ZrTiO4 [Pmma], (100) surface, 3.9 Å film by r2SCAN meta-GGA → mean NN distance 1.901 angstrom, distance between the top and bottom atomic planes of the slab 2.466 angstrom, shortest interatomic distance 1.763 angstrom
NiCo2Si6(10-10) surface [P-3m1], 6.6 Å film by DFT (PBE) → mean NN distance 2.292 angstrom, distance between the top and bottom atomic planes of the slab 5.380 angstrom, shortest interatomic distance 2.272 angstrom
Pb5Se3Te2 [C2/m], (100) surface, 12.7 Å film by DFT (PBEsol) → mean NN distance 2.906 angstrom, distance between the top and bottom atomic planes of the slab 11.19 angstrom, shortest interatomic distance 2.793 angstrom
LiZnSb [P63mc], (11-20) surface, 8.7 Å film by DFT-LDA → mean NN distance 2.616 angstrom, distance between the top and bottom atomic planes of the slab 6.796 angstrom, shortest interatomic distance 2.551 angstrom